DFT results

At the DFT-r2SCAN level, La2Ni4ZnGe3 (space group P-4m2) shows an average volume per atom of 17.1 A^3/atom.

At the HSE06+D3 level, InSiTe3 (space group R-3) shows an average volume per atom of 28.9 A^3/atom.